tetragonal Ga₂SeO₆ in P4₂/mnm by r2SCAN → bulk over shear modulus 1.90, longitudinal sound speed 7.80 km/s, transverse sound speed 4.34 km/s, mean sound speed 4.83 km/s, Debye temperature 676 K, minimum lattice thermal conductivity 2.0 W/(m K)
tetragonal CoCrSrP₂ in I4̄m2 by r2SCAN (remark: metallic, and in good metals electrons carry most of the heat) → bulk over shear modulus 1.52, longitudinal sound speed 5.10 km/s, transverse sound speed 3.02 km/s, mean sound speed 3.35 km/s, Debye temperature 383 K, minimum lattice thermal conductivity 0.91 W/(m K)
rhombohedral HoNaSe₂ in R3̄m by r²SCAN+rVV10 → bulk over shear modulus 1.48, longitudinal sound speed 3.86 km/s, transverse sound speed 2.31 km/s, mean sound speed 2.55 km/s, Debye temperature 261 K, minimum lattice thermal conductivity 0.55 W/(m K)
tetragonal Ga₃PdLaGe in I4mm by r2SCAN (remark: metallic, and in good metals electrons carry most of the heat) → bulk over shear modulus 2.25, longitudinal sound speed 4.18 km/s, transverse sound speed 2.21 km/s, mean sound speed 2.47 km/s, Debye temperature 270 K, minimum lattice thermal conductivity 0.65 W/(m K)
monoclinic In₂AgSr₈ in C2/m by r2SCAN (remark: metallic, and in good metals electrons carry most of the heat) → bulk over shear modulus 1.70, longitudinal sound speed 2.94 km/s, transverse sound speed 1.69 km/s, mean sound speed 1.88 km/s, Debye temperature 163 K, minimum lattice thermal conductivity 0.30 W/(m K)
orthorhombic SnAu₃Mg₂La₃ in Amm2 by r2SCAN (remark: metallic, and in good metals electrons carry most of the heat) → bulk over shear modulus 2.49, longitudinal sound speed 3.48 km/s, transverse sound speed 1.78 km/s, mean sound speed 1.99 km/s, Debye temperature 202 K, minimum lattice thermal conductivity 0.45 W/(m K)
Sc2Mg3Pt4 in C2/m by r2SCAN (remark: metallic, and in good metals electrons carry most of the heat) → bulk over shear modulus 2.62, longitudinal sound speed 4.21 km/s, transverse sound speed 2.12 km/s, mean sound speed 2.38 km/s, Debye temperature 275 K, minimum lattice thermal conductivity 0.71 W/(m K)
monoclinic PtZr₂Si₂ in C2/m by r2SCAN (remark: metallic, and in good metals electrons carry most of the heat) → bulk over shear modulus 2.20, longitudinal sound speed 5.70 km/s, transverse sound speed 3.03 km/s, mean sound speed 3.38 km/s, Debye temperature 391 K, minimum lattice thermal conductivity 0.99 W/(m K)